DFT results

According to TPSS, MgTi2B6 (P6/mmm) has an average volume per atom of 9 Å3/atom.